Simulation summary

According to HSE06 ΔSCF on r2SCAN geometries, Sn_Al in rhombohedral AlLaO₃ (charge -1, atom: O with 1 Al at 1.80 Å, 1 Sn at 2.18 Å and 3 La at 2.28 to 3.23 Å, 2.2 Å from the defect) (remark: such values missed their lab check) has a core-level O 1s binding-energy shift (relative to the perfect crystal) of -1.14 eV. At the HSE06 ΔSCF level, an O atom (bonded to 1 H at 0.98 Å, 1 Si at 1.66 Å and 1 Hf at 2.35 Å; bonded to the added H; 0.7 Å into the amorphous SiO2 from the interface) at interstitial H (charge +1; 0.9 Å into the amorphous SiO2 from the interface) in a stack of bilayer of a-HfO₂ on top of a-SiO₂ (remark: atoms' shifts narrowly missed their lab check; one small model of the interface) shows a core-level O 1s binding-energy shift (relative to the same atom without the defect) of 3.01 eV.